Calculated properties

| compound | symmetry | case | functional | remark | result |
|---|---|---|---|---|---|
| SiC | P63mc | double Shockley stacking fault (6,2) on (0001), 4H polytype, Zhdanov numbers counted towards the Si face, with 10×10²⁰ free electrons per cm³ | r²SCAN | - | dilatation normal to the fault plane -0.023 angstrom |
| In-Ga-Zn oxide (amorphous, 2:1:2 metal atomic ratio) | - | O atom (bonded to 1 In and 2 Zn; 3.71 Å from the defect) at an O vacancy (charge 0; the missing O was bonded to 1 In and 3 Zn; nearest metals Zn at 1.5 Å, Zn at 1.6 Å, In at 2.0 Å, Zn at 3.1 Å and Ga at 3.6 Å) | r²SCAN | not checked against measurements; a learned potential made the glass; with the core hole its sign may differ | initial-state oxygen 1s core-electron binding energy minus its mean value in the film without defects -1.06 eV; O 1s binding energy shift without final-state effects, relative to the same atom in the absence of the defect -0.18 eV |
| the reaction HCHO* → HCO* + H* on Al/Sc-terminated Al3Sc(111) | - | - | harmonic transition-state theory on RPBE//rev-vdW-DF2 | - | log10 kf(200 °C) in s⁻¹ 4.0; log10 kf(300 °C) in s⁻¹ 5.6; log10 kf(400 °C) in s⁻¹ 6.7; log10 of the reverse reaction rate per site in s⁻¹ at unit coverages and 300 °C 8.5; log10 γ at 300 °C, γ = reaction probability per gas-surface collision -0.2 |
| amorphous SiO₂ with 4.1 OH groups per square nanometer | - | reaction O-H* + Si(OMe)4 → O-Si(OMe)3* + MeOH (first ligand exchange), 1.45 nm² cell | ωB97M-V//r2SCAN+rVV10 | r2SCAN+rVV10 missed its lab check on barriers; a higher saddle may lie on the way; one patch of a glass that a learned potential made | activation barrier relative to the adsorbed state 1.48 eV; saddle-point energy relative to the separated reactants 0.19 eV; reverse activation barrier measured from the adsorbed final state 1.10 eV |
| Si-H oxidation of Si(OH)₃-H by HO₂⁻(aq) | - | 3 further explicit waters, etchant at 1 mol/L, multistep oxidation | ωB97M-V/SMD//B3LYP-D4 | this method missed its lab check; the change with temperature is unreliable; probably too high, as this functional overestimates saddles with a long O-O bond | Δ‡G at 80 °C (greatest increase from the reactants or any preceding local minimum) 66.0 kJ/mol; log₁₀(k_TST/s⁻¹) per bond (80 °C, [etchant] = 1 M) 3.1 |
| pristine Mo(110) | - | ordered monolayer of the alkyne C20H38 (R-C≡CH → RCC* + ½ H2, R = octadecyl), 4.09 molecules per nm², 2 per cell | BEEF-vdW on rev-vdW-DF2 geometries | this kind of calculation missed its lab check; such changes were mostly too negative | work function shift relative to the uncoated surface -0.75 eV |
| pre-abstraction complex for AlH(CH₃)₂ + CH₃ → Al(CH₃)₂ + CH₄ (gas phase) | - | doublet | ωB97X-D3(BJ) | - | S − ΣS(free reactants) at 298 K, 1 bar -121.7 J/(mol K); r_Al–C (extra reactant–reactant bond) 2.48 angstrom; Al-C MBO (additional reactant–reactant bond) 0.35; sum of Hirshfeld atomic charges Σq over the fragment from reactant 1 -0.18 e; spin density summed over the first reactant's atoms 0.18 |
| fluorinated monoclinic ZrO2(-111), with 18.0 F per nm² | - | etch step *ZrF4 + HF(g) → *ZrF4-F + H (on 1 O) (HF splitting its H-F bond), at a site with one Zr that starts bonded to O at 1.97, O at 1.99, O at 2.24, F at 2.02, F at 2.07, F at 2.16 and F at 2.36 Å, 1.33 nm² cell | HSE06-D3(BJ)//r2SCAN+rVV10 | the surface is metastable, as it has a lower form | calculated energy gap Eg of the thin slab with its surface states prior to the reaction 5.85 eV; energy of the highest occupied state of the initial slab, referenced to vacuum -10.5 eV; slab LUMO energy vs. vacuum before the reaction step -4.65 eV; calculated energy gap Eg of the thin slab with its surface states at the transition state 5.76 eV |
| amorphous In-Ga-Zn oxide (In:Ga:Zn = 4:1:1) | - | In atom (bonded to 6 O; 3.77 Å from the defect) (the higher in coupling of 2 such) at an O vacancy (charge +2; the missing O was bonded to 2 In, 1 Ga and 1 Zn; nearest metals Ga at 2.3 Å, In at 2.3 Å, In at 2.5 Å, Zn at 2.7 Å and In at 3.6 Å) | r²SCAN | such values missed their lab check, which had only other elements; a learned potential made the glass; includes a lasting rearrangement of the glass | ¹¹⁵In quadrupolar coupling constant C_Q 282 MHz; EFG asymmetry parameter η 0.88 |
| In-Ga-Zn oxide (amorphous, 1:3:2 metal atomic ratio) | - | O atom (bonded to 1 Ga and 2 Zn; 3.25 Å from the defect) at interstitial H (charge -1; as H on metal; nearest metals Zn at 1.7 Å, Zn at 2.1 Å, Ga at 2.5 Å, In at 3.2 Å and Zn at 3.4 Å) | LAK on r2SCAN geometries | such values missed their lab check; a learned potential made the glass; usually not the lowest form at this charge; the sign means little, as η is near 1 | ¹⁷O quadrupolar coupling constant C_Q -3.18 MHz |
| gaseous ZnMe | - | - | PBE0-D3(BJ) | - | dipole moment μ 0.25 D; HOMO level -5.12 eV; calculated frontier orbital energy gap 2.98 eV; E_ZPE 89.6 kJ/mol; S° at T = 298 K 254 J/(mol K); harmonic frequency of the mode with the highest IR intensity 3048 cm⁻¹ |
| gas-phase ion-pair formation e⁻ + In(CH2SiMe3)Cl2 → InCl2⁻ + CH2SiMe3⁺ (rearranged) + e⁻ | - | - | r2SCAN-D4//ωB97X-D3(BJ) | not checked against measurements | reaction threshold energy from thermochemistry at 0 K 5.86 eV |